Computed values

Task: estimate the r2SCAN+D3(BJ) result for CH4 in I-43m (at 0.5 GPa) (remark: doubtful: two programs disagree under rVV10).
Answer: directional harmonic mean hole mass ⟨1/mh*⟩⁻¹ 1.791 m_e